1. a single Mg adatom on bare GaN(10-10): r2SCAN+rVV10 (remark: a lower site may have been missed) d_TS(ad–N), shortest, lowest-barrier hop 2.21 Å, elevation above the unadsorbed surface's outermost atom at the activated state of the easiest hop 1.38 Å, Bader charge at the transition state for the most favourable hop 1.21 e, Hirshfeld spin moment (absolute value) of the diffusing adatom at the top of the lowest hopping barrier 0.00 Bohr magnetons